Calculated properties

r2SCAN+rVV10 run on vacuum-separated Hf0.5Zr0.5O2 (101) slab containing 8 cation planes and constructed from the tetragonal structure (space group P42/nmc), alternating Hf/Zr planes, 2 F substituting for each of 4 O per 45 Å² per side, indexed to a 3.6 × 3.6 × 5.2 Å cell (remark: not checked against measurements; the film left that phase as it relaxed, and what it became depends on the search; the k-mesh can miss a band edge) finished: ionization energy of the surface with the higher vacuum level = 8.65 eV, ionization potential (IP) at the face with the lower vacuum level = 8.30 eV, electron affinity (E_vac − E_C), higher-E_vac face = 4.79 eV, electron affinity relative to the lower of the film's two vacuum levels = 4.44 eV, computed electronic band gap (counting any surface states) = 3.85 eV
one-shot HSE06 on r2SCAN+rVV10 orbitals and geometries run on freestanding (100)-oriented antipolar Pbca HfO2 thin film with a thickness of 6 cation layers, Miller indices referred to a 10.0 × 5.2 × 5.0 Å cell, 1 H2O adsorbed per 26 Å² surface cell on each side (remark: not checked against measurements; sensitive to the arrangement of H; the k-mesh can miss a band edge) finished: ionisation energy (mean of both faces) = 7.60 eV, E_ea averaged over the two sides = 1.56 eV, computed electronic band gap (counting any surface states) = 6.04 eV
one-shot HSE06 on r2SCAN+rVV10 orbitals and geometries run on free-standing (10-11) film of 8 cation layers cut from hexagonal (P-3m1) La2O3, 3.9 x 3.9 x 6.1 Å reference cell for hkl, uncovered surfaces (remark: not checked against measurements; the k-mesh can miss a band edge) finished: ionisation energy (mean of both faces) = 3.08 eV, E_ea averaged over the two sides = 0.86 eV, computed electronic band gap (counting any surface states) = 2.22 eV
r2SCAN+rVV10 run on a free-standing (011) film of 8 cation layers cut from polar orthorhombic (Pca21) ZrO2, polar axis c, at +3% biaxial strain, with 1 × (OH⁻ added on the positive face and H⁺ added on the negative face) per 40 Å² cell (remark: the same calculation in HSE06 missed its lab check; sensitive to the arrangement of H; the k-mesh can miss a band edge) finished: ionization energy from the bulk VBM at the positive polar surface = 7.40 eV, E_vac − E_VBM(bulk) at the negative polar surface = 5.72 eV
HSE06 on r2SCAN+rVV10 geometries run on isolated ZnO(0001) slab of 2 cation planes built from the P6_3mc wurtzite phase, 2×2 cell, with 1 × (O²⁻ added on the positive face and O²⁻ taken off on the negative face) per 36 Å² cell, faces named by its polarization as cut (remark: not checked against measurements; the film left that phase as it relaxed, and what it became depends on the search; the phase may yet survive in DFT; the k-mesh can miss a band edge) finished: ionization potential (IP) on the positive-polarization side = 6.25 eV, ionization potential (IP) of the negative polar face = 6.26 eV, electron affinity of the positive polar surface = 3.12 eV, χ (P⁻ surface) = 3.13 eV, computed electronic band gap (counting any surface states) = 3.13 eV
one-shot HSE06 on r2SCAN+rVV10 orbitals and geometries run on 12-cation-layer unsupported (100) slab of anatase TiO2 (space group I41/amd), clean surface (remark: not checked against measurements; the k-mesh can miss a band edge) finished: ionization energy of the surface with the higher vacuum level = 8.07 eV, ionization potential (IP) at the face with the lower vacuum level = 8.05 eV
one-shot HSE06 on r2SCAN+rVV10 orbitals and geometries run on (110)-cut slab of B1-AlN (Fm-3m) with 7 cationic layers and vacuum on both sides, clean surface (remark: not checked against measurements; the k-mesh can miss a band edge) finished: ionisation energy (mean of both faces) = 5.37 eV, E_ea averaged over the two sides = 3.08 eV, computed electronic band gap (counting any surface states) = 2.29 eV